Computed values

Within HSE06 ΔSCF on r²SCAN+rVV10 geometries, a surface O atom (bonded to Ga and In; accepting an H bond from N; 0.4 Å below the adsorbate-free surface's top heavy atom) beside reacted SiH2(NEt2)2 (turned into C8H23N2Si (with H from the slab, on Ga and O)) on amorphous InGaZnO4 with 6.9 OH per nm² (coverage 0.43 per nm²) (remark: its lab check passed, but had no case like this; one small patch, and a learned potential made the glass; the surface is metastable, as it has a lower form; other products may be lower) is found to have a BE(O 1s) relative to E_vac of the surface prior to adsorption (single-line experimental calibration) of 534.09 eV and an oxygen 1s core-electron binding energy shift (ΔCEBE) from the same level in the substrate of -0.44 eV.
A surface O atom (bonded to 2 Hf, and to Hf of the adsorbate; 0.7 Å below the adsorbate-free surface's top heavy atom; one of 2 alike) beside the adsorbed product of the step O-Hf(NMe2)3* + H2O → O-Hf(NMe2)2(OH)* + HNMe2 (earlier: Hf(NMe2)4 binds at O-H and loses NMe2 as HNMe2) on hydroxylated m-HfO2(001) at a bridging OH coverage of 7.6 nm⁻² (adsorbate coverage of 0.95 per nm²) was studied in HSE06 ΔSCF on r²SCAN+rVV10 geometries (remark: its lab check passed, but had no case like this; the product may have lower forms), where its BE(O 1s) relative to E_vac of the surface prior to adsorption (single-line experimental calibration) equals 534.86 eV and its oxygen 1s core-electron binding energy shift (ΔCEBE) from the same level in the substrate equals -0.46 eV.
A surface O atom (bonded to Mo of the adsorbate; 3.0 Å above the adsorbate-free surface's top heavy atom) beside reacted MoF6 (split into F5MoO (with O from the slab, on In) and F (on In)) on fluorinated bixbyite-type In2O3(111) with 3.4 F atoms/nm² in bridge sites (adsorbate coverage of 0.56 per nm²) was studied in PBEsol ΔSCF on r²SCAN+rVV10 geometries (remark: its lab check passed, but had no case like this; other products may be lower; less sure, as electrons probably drifted into a level that the hole pulls down), where its BE(O 1s) relative to E_vac of the surface prior to adsorption (single-line experimental calibration) equals 537.55 eV and its oxygen 1s core-electron binding energy shift (ΔCEBE) from the same level in the substrate equals 1.96 eV.
Within r²SCAN ΔSCF on r²SCAN+rVV10 geometries, an O atom (in C2H3O2; bonded to C; accepting 2 H bonds from O) of reacted acetic acid (split into C2H3O2 (on Al) and H (on O)) on AlN(0001), with OH on three in four of the top Al atoms and H2O on the rest (coverage 1.00 per nm²) (remark: its lab check passed, but had no case like this; the slab has an unscreened polarization field; the surface is metastable, as it has a lower form; the slab's own field lowers the top's lines by roughly 0.55 eV against the substrate's; other products may be lower) is found to have a BE(O 1s) relative to E_vac of the surface prior to adsorption (single-line experimental calibration) of 537.01 eV.
A surface O atom (bonded to H and Ga, and to In of the adsorbate; level with the adsorbate-free surface's top heavy atom) beside the adsorbed product of the step O-H* + InMe3 → O-InMe2* + CH4 on GaAs (110) face with all top gallium sites singly occupied by OH and all top arsenic sites singly occupied by hydrogen (adsorbate coverage of 0.74 per nm²) was studied in r²SCAN ΔSCF on r²SCAN+rVV10 geometries (remark: its lab check passed, but had no case like this; the surface is metastable, as it has a lower form; the product may have lower forms), where its BE(O 1s) relative to E_vac of the surface prior to adsorption (single-line experimental calibration) equals 536.57 eV.
Within HSE06 ΔSCF on r²SCAN+rVV10 geometries, a surface O atom (bonded to 5 La; 3.3 Å below the adsorbate-free surface's top heavy atom) beside reacted Cl2 (split into 2 × Cl (on La)) on (0001)-oriented hexagonal La2O3 with a hydroxylated surface carrying 10.0 OH sites per nm² (adsorbate coverage of 0.83 per nm²) (remark: its lab check passed, but had no case like this; one of several forms of this termination; the surface is metastable, as it has a lower form; other products may be lower; a little less sure, as it converged slowly) is found to have a BE(O 1s) relative to E_vac of the surface prior to adsorption (single-line experimental calibration) of 531.67 eV.
A surface O atom (bonded to 3 Zr, and to B of the adsorbate; 0.9 Å below the adsorbate-free surface's top heavy atom) beside intact adsorbed BF3 on hydroxylated monoclinic ZrO2(-111), with 4.5 bridging OH per nm² (coverage 0.75 per nm²) was studied in HSE06 ΔSCF on r²SCAN+rVV10 geometries (remark: its lab check passed, but had no case like this; a bond of the surface opens), where its BE(O 1s) relative to E_vac of the surface prior to adsorption (single-line experimental calibration) equals 536.13 eV and its oxygen 1s core-electron binding energy shift (ΔCEBE) from the same level in the substrate equals 1.50 eV.
An O atom (in Cl3HMoO2; bonded to H, O and Mo; donating an H bond to O) of the adsorbed product of the step O-MoCl4* + H2O2 → O-MoCl3(OOH)* + HCl (earlier: MoCl5 binds at O-H and loses Cl as HCl) on (101) face of alpha-cristobalite SiO2 carrying 4.9 hydroxyls per square nanometre as single silanols (adsorbate coverage of 0.61 per nm²) was studied in HSE06 ΔSCF on r²SCAN+rVV10 geometries (remark: its lab check passed, but had no case like this; the product may have lower forms; less sure, as electrons probably drifted into a level that the hole pulls down), where its BE(O 1s) relative to E_vac of the surface prior to adsorption (single-line experimental calibration) equals 540.34 eV and its oxygen 1s core-electron binding energy shift (ΔCEBE) from the same level in the substrate equals 2.39 eV.
A surface O atom (bonded to 3 Al; 1.3 Å below the adsorbate-free surface's top heavy atom) beside intact adsorbed PH3 on clean amorphous Al2O3 (adsorbate coverage of 0.90 per nm²) was studied in r²SCAN ΔSCF on r²SCAN+rVV10 geometries (remark: its lab check passed, but had no case like this; one small patch, and a learned potential made the glass), where its BE(O 1s) relative to E_vac of the surface prior to adsorption (single-line experimental calibration) equals 537.37 eV, its oxygen 1s core-electron binding energy shift (ΔCEBE) from the same level in the substrate equals 0.50 eV, its initial-state contribution to the O 1s core-level shift relative to the substrate peak equals 0.51 eV and its final-state (screening) contribution to the O 1s binding energy shift from the substrate line equals -0.01 eV.
An O atom (bonded to 2 Ge of the surface) of adsorbed atomic O on bare Ge(100) slab with p(2×2) dimer buckling (adsorbate coverage of 0.78 per nm²) was studied in HSE06 ΔSCF on r²SCAN+rVV10 geometries (remark: a bond of the surface opens), where its BE(O 1s) relative to E_vac of the surface prior to adsorption (single-line experimental calibration) equals 534.66 eV.
A surface O atom (bonded to 2 Ga, and to Hf of the adsorbate; 0.1 Å below the adsorbate-free surface's top heavy atom; one of 2 alike) beside reacted HfCl4 (split into Cl3Hf (on Ga and O) and Cl (on Ga)) on clean β-Ga2O3(010) slab (adsorbate coverage of 0.73 per nm²) was studied in PBEsol ΔSCF on r²SCAN+rVV10 geometries (remark: its lab check passed, but had no case like this; the surface is metastable, as it has a lower form; other products may be lower), where its BE(O 1s) relative to E_vac of the surface prior to adsorption (single-line experimental calibration) equals 536.13 eV and its oxygen 1s core-electron binding energy shift (ΔCEBE) from the same level in the substrate equals -0.29 eV.
Within PBEsol ΔSCF on r²SCAN+rVV10 geometries, an O atom (in CH2O; bonded to C, and to 2 Al of the surface) of the adsorbed product of the step OMe* → H2C=O* + H* (earlier: OMe is adsorbed alone) on Al(111) (clean surface) (adsorbate coverage of 0.91 per nm²) (remark: its lab check passed, but had no case like this; the product may have lower forms) is found to have an O 1s binding energy (referenced to the Fermi level, calibrated to one measured line) of 532.05 eV.
Within LAK ΔSCF on r²SCAN geometries, an O atom (bonded to 1 Hf at 1.97 Å and 2 Mo at 1.98 to 2.08 Å; 3.0 Å from the defect's centre; 1.3 Å outside the electrode's outer plane) at interstitial O (3.8 Å into the monoclinic HfO2(010) from the electrode's outer plane) in a stack of monoclinic HfO2(010) sandwiched between Mo(110) electrodes with 5.6 additional O atoms/nm² (remark: atoms' shifts narrowly missed their lab check; one small model of the interface; includes a wider rearrangement of the stack; atoms move off their sites; the oxide's binding energies are probably too high) is found to have an O 1s BE (vs. EF, calibrated to one measured line) of 530.33 eV.
A surface O atom (bonded to H and 3 Y; 0.6 Å below the adsorbate-free surface's top heavy atom) beside reacted acetic acid (split into C2H3O2 (on Y) and H (on O)) on hydroxyl-terminated bixbyite Y2O3(111) with 3.1 bridging OH groups per square nanometer (adsorbate coverage of 0.52 per nm²) was studied in r²SCAN ΔSCF on r²SCAN+rVV10 geometries (remark: its lab check passed, but had no case like this; other products may be lower), where its BE(O 1s) relative to E_vac of the surface prior to adsorption (single-line experimental calibration) equals 535.76 eV, its oxygen 1s core-electron binding energy shift (ΔCEBE) from the same level in the substrate equals 2.86 eV, its initial-state contribution to the O 1s core-level shift relative to the substrate peak equals 1.54 eV and its final-state (screening) contribution to the O 1s binding energy shift from the substrate line equals 1.32 eV.
An O atom (bonded to 3 Ir of the surface) of the adsorbed product of the step OMe* → O* + CH3* (earlier: OMe is adsorbed alone) on Ir(111) (clean surface) (adsorbate coverage of 0.98 per nm²) was studied in PBEsol ΔSCF on r²SCAN+rVV10 geometries (remark: the product may have lower forms), where its O 1s binding energy (referenced to the Fermi level, calibrated to one measured line) equals 530.48 eV.
A surface O atom (bonded to Ru, and to Ti of the adsorbate; 0.8 Å above the adsorbate-free surface's top heavy atom) beside reacted TiBr4 (split into Br3Ti (on O and Ru) and Br (on Ru)) on Ru(0001) slab with an ordered (2×2) overlayer of O adatoms in threefold hcp positions (¼ monolayer) (adsorbate coverage of 0.99 per nm²) was studied in PBEsol ΔSCF on r²SCAN+rVV10 geometries (remark: its lab check passed, but had no case like this; other products may be lower), where its O 1s binding energy (referenced to the Fermi level, calibrated to one measured line) equals 529.93 eV.
Within r²SCAN ΔSCF on r²SCAN+rVV10 geometries, a surface O atom (bonded to 3 Ti, and to Si of the adsorbate; 0.3 Å below the adsorbate-free surface's top heavy atom) beside intact adsorbed SiF4 on bare (101) surface of anatase TiO2 (adsorbate coverage of 0.86 per nm²) (remark: its lab check passed, but had no case like this; at best metastable, as a reacted form is lower) is found to have a BE(O 1s) relative to E_vac of the surface prior to adsorption (single-line experimental calibration) of 537.12 eV, an oxygen 1s core-electron binding energy shift (ΔCEBE) from the same level in the substrate of 1.53 eV, an initial-state contribution to the O 1s core-level shift relative to the substrate peak of 0.61 eV and a final-state (screening) contribution to the O 1s binding energy shift from the substrate line of 0.92 eV.
Within LAK ΔSCF on r²SCAN geometries, an O atom (bonded to 4 Hf at 2.11 to 2.32 Å; 2.5 Å from the defect's centre; 3.5 Å into the amorphous HfO2 from the electrode's outer plane) at H on O's site (1.3 Å outside the electrode's outer plane) in a stack of amorphous HfO2 sandwiched between W(110) electrodes with 6.2 additional O atoms/nm² (remark: atoms' shifts narrowly missed their lab check; one small model of the interface; the stack has a lower, rebuilt form; the oxide's binding energies are probably too high) is found to have an O 1s BE (vs. EF, calibrated to one measured line) of 531.21 eV.
A surface O atom (bonded to 2 Sn, and to In of the adsorbate; 0.7 Å below the adsorbate-free surface's top heavy atom) beside the adsorbed product of the step O-InMe2* + H2O → O-InMe(OH)* + CH4 (earlier: InMe3 binds at O-H and loses Me as CH4) on hydroxylated rutile SnO2(110) with 4.7 terminal and 4.7 bridging OH per nm² (adsorbate coverage of 0.78 per nm²) was studied in PBEsol ΔSCF on r²SCAN+rVV10 geometries (remark: its lab check passed, but had no case like this; the product may have lower forms), where its BE(O 1s) relative to E_vac of the surface prior to adsorption (single-line experimental calibration) equals 536.12 eV and its oxygen 1s core-electron binding energy shift (ΔCEBE) from the same level in the substrate equals 0.18 eV.
Within HSE06 ΔSCF on r²SCAN+rVV10 geometries, an O atom (bonded to H and C; donating an H bond to O) of intact adsorbed hexafluoroacetylacetone (enol) on fluorinated wurtzite ZnO(10-10), with 11.9 F per nm² (coverage 0.75 per nm²) (remark: its lab check passed, but had no case like this; the surface is metastable, as it has a lower form; at best metastable, as a reacted form is lower; a bond of the surface opens; less sure, as electrons probably drifted into a level that the hole pulls down) is found to have a BE(O 1s) relative to E_vac of the surface prior to adsorption (single-line experimental calibration) of 541.05 eV and an oxygen 1s core-electron binding energy shift (ΔCEBE) from the same level in the substrate of 3.81 eV.
Within RPBE ΔSCF on r²SCAN+rVV10 geometries, an O atom (bonded to C, and to 3 Mo of the surface) of intact adsorbed Ru(acac)3 on Mo(110) (clean surface) (adsorbate coverage of 0.65 per nm²) (remark: its lab check passed, but had no case like this; partly dissociated, with a bond stretched by over 18%; at best metastable, as a reacted form is lower) is found to have an O 1s binding energy (referenced to the Fermi level, calibrated to one measured line) of 532.06 eV.
A surface O atom (bonded to Mg, and to C of the adsorbate; 2.2 Å above the adsorbate-free surface's top heavy atom) beside reacted hexafluorobutadiene (split into C4F5 (on Mg and O) and F (on Mg)) on bare MgO(100) (coverage 0.71 per nm²) was studied in PBEsol ΔSCF on r²SCAN+rVV10 geometries (remark: its lab check passed, but had no case like this; other products may be lower), where its BE(O 1s) relative to E_vac of the surface prior to adsorption (single-line experimental calibration) equals 536.23 eV and its oxygen 1s core-electron binding energy shift (ΔCEBE) from the same level in the substrate equals 2.19 eV.
Within HSE06 ΔSCF on r²SCAN+rVV10 geometries, an O atom (in O2Ru; bonded to Ru, and to 2 Si of the surface) of reacted RuO4 (split into ORu (on Si) and 3 × O (on Si)) on Si(100)-(2×1), with one NH2 and one H on each dimer, and every NH2 on the same side of the row (coverage 0.85 per nm²) (remark: its lab check passed, but had no case like this; other products may be lower) is found to have a BE(O 1s) relative to E_vac of the surface prior to adsorption (single-line experimental calibration) of 535.66 eV.
Within r²SCAN ΔSCF on r²SCAN+rVV10 geometries, an O atom (bonded to C; O-C 1.17 Å; one of 3 alike) of intact adsorbed W(CO)6 on GaN(10-10) (clean surface) (adsorbate coverage of 1.01 per nm²) (remark: its lab check passed, but had no case like this; at best metastable, as a reacted form is lower) is found to have a BE(O 1s) relative to E_vac of the surface prior to adsorption (single-line experimental calibration) of 538.50 eV.